{"compound": "Ar at the Σ9 (221)[1-10] symmetric tilt grain boundary in bcc Mo", "system": "one solute atom per 0.89 nm²", "method": "DFT (r2SCAN)", "remark": "only its sign was checked against measurements", "effect of solute on work of separation, per solute atom, Rice-Wang (positive = cohesion-enhancing, negative = embrittling), without solute rearrangement to other surface sites [eV]": -4.42, "change in work of separation per unit area (solute left in its as-cleaved position) [J/m²]": -0.79}